Computed values

Y$_{2}$ON (space group R$\bar{3}$m, no. 166); r²SCAN; total magnetic moment per atom 0.00 μB/atom
barium nickel silicide BaNi$_{2}$Si (space group P6$_{3}$/mmc, no. 194); r²SCAN; formation energy -0.44 eV/atom